## wurtzite GaN co-doped with Ca (25% of cation sites) and Hf (25% of cation sites), cell and ions relaxed to zero stress, single Ga24Ca12Hf12N48 SQS cell
r²SCAN+rVV10 results
average Bader charge of Ga: 1.62 e
average Bader charge of Ca: 1.46 e
average Bader charge of Hf: 2.29 e
average Bader charge of N: -1.75 e

## tetragonal ZrO2 (P42/nmc), film constrained in plane to the (001) net of the polar phase, biaxially strained by -3%, in its own energetically favored orientation
HSE06 on r²SCAN+rVV10 geometries results
remark: not checked against measurements
calculated bandgap energy: 5.71 eV

## elementary step CCCHCHCC* + O* → CCCHCCC* + OH* on Mo(321)
rev-vdW-DF2 results
remark: a much lower path may exist
TS C···H distance (bond cleavage): 1.45 Å
forming H-O bond distance at the TS: 1.22 Å
ν_imag of the transition state (magnitude, slab frozen): 1398 cm⁻¹
net adsorbate charge at the transition state from Bader analysis: -3.87 e
E_ZPE(TS) − E_ZPE(IS): -0.17 eV

## wurtzite GaN with Ca on 4.17% of the cation sites and Hf on 4.17% of the cation sites, stress-free, one quasi-random Ga44Ca2Hf2N48 cell
DFT-HSE06 results
remark: the same calculation in r2SCAN+rVV10 missed its lab check
high-frequency dielectric constant perpendicular to the c axis: 5.17
high-frequency relative permittivity ε_∞ along c: 5.33

## low-density amorphous InGaZnO4 (4.75 g/cm³), metal with a share of the trapped electrons at an O vacancy holding one H (charge -1; with two electrons trapped on metals)
r²SCAN ΔSCF results
remark: not checked against measurements; a learned potential made the glass; some sites may ionize in a larger cell; some sites aren't minima in HSE06; some sites include a lasting rearrangement of the glass; most sites are probably less stable than at charge +1
1σ width of the In 3d core-level shift (CLS) distribution for the 26 sites where that species is In: 0.44 eV

## W2C (P-31m), Al on the W site (Al_{W})
DFT-r2SCAN results
net Bader charge of aluminum: 2.21 e
Al site moment, m(Al): 0.0 μB
relaxation volume ΔV_rel: -1.3 Å^3
minimum Al-C distance: 2.10 Å

## BH2OC(CH3)(CHC(CH3)(O))* → acac* + BH2* on Ru(10-11), acac: acetylacetonate
r²SCAN+rVV10//rev-vdW-DF2 results
remark: the same calculation in rev-vdW-DF2 missed its lab check
forward barrier E_a,fwd, referenced to the adsorbed reactant: 0.79 eV
E_TS relative to the gas-phase reactant: -2.65 eV

## Pca2₁ Hf0.5Zr0.5O2 with 12.5% Te on the cation sites, zero stress, single Hf14Zr14Te4O64 SQS, homogeneous polarization switching via Pbcm, O ions crossing the cation planes
HSE06 on r²SCAN+rVV10 geometries results
calculated bandgap energy (at the transition state): 4.44 eV

## L21 ScNi2In
DFT-PBEsol results
remark: not checked against measurements
Drude plasma frequency squared, (ħω_p,D)²: 28.3 eV²

## gaseous WCl, name: tungsten monochloride
ωB97X-D3(BJ) results
r(W-Cl): 2.280 Å

## 3-layer InSe with AbbA BccB CaaC stacking, anions in capital letters, lowest plane first, gate-doped equally from both sides, carrier distribution at 300 K, atoms not allowed to move
r²SCAN+rVV10 results
remark: not checked against measurements; rough if the carriers fill a light pocket
Fermi level position with respect to the VBM for 3×10¹³ holes/cm²: 11 meV
Fermi level position with respect to the VBM for 1×10¹³ holes/cm²: 47 meV
Fermi level position with respect to the VBM for 0.3×10¹³ holes/cm²: 81 meV
Fermi level position with respect to the CBM for 0.3×10¹³ electrons/cm²: 53 meV
Fermi level position with respect to the CBM for 1×10¹³ electrons/cm²: 128 meV
Fermi level position with respect to the CBM for 3×10¹³ electrons/cm²: 365 meV

## wurtzite AlN with Fe on 4.17% of the cation sites, stress-free, one quasi-random Al46Fe2N48 cell
r²SCAN+rVV10 results
cell volume normalised by the number of cation sites: 20.85 Å^3
ratio of lattice constants c/a: 1.602
mean u parameter: 0.3816
M_tot per cell (spin only, FM start): 10 μB